1. amorphous InGaZnO₄ (a-InGaZnO₄), Zn atom (bonded to 4 O; 3.33 Å from the defect) at interstitial H (charge -1; as H on metal; nearest metals Zn at 1.7 Å, Zn at 1.7 Å, In at 2.6 Å, Ga at 3.3 Å and Zn at 3.3 Å): LAK on r²SCAN geometries (remark: such values missed their lab check; a learned potential made the glass; usually not the lowest form at this charge) quadrupole coupling C_Q of ⁶⁷Zn 17.9 MHz